Simulation summary

ωB97M-V//ωB97X-D3(BJ) predicts that the fragmentation pathway [CH2FCN]⁺ → CH2FC + [N]⁺ (gas phase) (parent molecule: fluoroacetonitrile) (remark: not checked against measurements) has a dissociation energy D_0 of 11.13 eV.
ωB97M-V//ωB97X-D3(BJ) gives the gas-phase dissociation TeH(SMe)⁺ → TeH + SMe⁺ (remark: not checked against measurements) a dissociation energy D_0 of 3.11 eV.
ωB97M-V//ωB97X-D3(BJ) predicts that the gas-phase dissociation ZrCl2(OH)⁻ → ZrCl2 + OH⁻ (remark: not checked against measurements) has a dissociation energy D_0 of 5.00 eV.
ωB97M-V//ωB97X-D3(BJ) gives the F⁻ + CClI dissociation channel of isolated CFClI⁻ (remark: not checked against measurements) a dissociation energy D_0 of 3.27 eV.
ωB97M-V//ωB97X-D3(BJ) gives the gas-phase dissociation SnMe3(OPh)⁺ → SnMe3⁺ + OPh (remark: not checked against measurements) a dissociation energy D_0 of 1.96 eV.
ωB97M-V//ωB97X-D3(BJ) gives the gas-phase dissociation ZnPh⁺ → Zn⁺ + Ph (remark: not checked against measurements) a dissociation energy D_0 of 3.36 eV.
ωB97M-V//ωB97X-D3(BJ) gives the gas-phase dissociation Ta(NEt2)3⁻ → Ta(NEt2)2⁻ + NEt2 (remark: not checked against measurements; a ground state's spin is unsure; more diffuse functions might bind the anion more; the ion is at best metastable) a dissociation energy D_0 of 3.40 eV.
ωB97M-V//ωB97X-D3(BJ) predicts that the fragmentation pathway [AsFCl2]⁺ → AsCl2 + [F]⁺ (gas phase) (remark: not checked against measurements) has a dissociation energy D_0 of 11.11 eV.
ωB97M-V//ωB97X-D3(BJ) gives the fragmentation pathway [ZrCl3(NC4H8)]⁺ → ZrCl2(NC4H8) + [Cl]⁺ (gas phase) (ligand: pyrrolidino) (remark: not checked against measurements) a dissociation energy D_0 of 9.76 eV.
ωB97M-V//ωB97X-D3(BJ) gives the gas-phase dissociation SiF2(OEt)⁺ → SiF2 + OEt⁺ (rearranged) (remark: not checked against measurements) a dissociation energy D_0 of 1.29 eV.
ωB97M-V//ωB97X-D3(BJ) gives the breakup of the free negative ion MoH2Cl3⁻ into MoH2Cl2⁻ and Cl fragments (remark: not checked against measurements) a dissociation energy D_0 of 3.45 eV.
ωB97M-V//ωB97X-D3(BJ) gives the gas-phase dissociation CF2ClI⁻ → CF2Cl⁻ + I (remark: not checked against measurements) a dissociation energy D_0 of 1.36 eV.
ωB97M-V//ωB97X-D3(BJ) gives the gas-phase dissociation NCl2⁻ (in loosely held pieces) → NCl + Cl⁻ (remark: not checked against measurements) a dissociation energy D_0 of 0.47 eV.
ωB97M-V//ωB97X-D3(BJ) gives the F⁻ + MoCl5 dissociation channel of isolated MoFCl5⁻ (remark: not checked against measurements; far from the other functionals) a dissociation energy D_0 of 4.33 eV.
ωB97M-V//ωB97X-D3(BJ) predicts that the fragmentation pathway [CFBr2]⁺ → CFBr + [Br]⁺ (gas phase) (remark: not checked against measurements) has a dissociation energy D_0 of 5.58 eV.
ωB97M-V//ωB97X-D3(BJ) gives the gas-phase dissociation Ir(CO)(NH3)⁺ → Ir(CO) + NH3⁺ (remark: not checked against measurements) a dissociation energy D_0 of 4.52 eV.